Simulation summary

Task: estimate the GGA-PBE result for MnWO4 (P2/c) (+1.5% biaxial strain in the (100) plane).
Answer: magnetic moment 0.83 μB per atom

Q: What does GGA-PBEsol give for HfWTi2O8 (P-4m2) ((110) biaxial strain, ε = +1%)?
A: The magnetic moment is 0.11 μB per atom.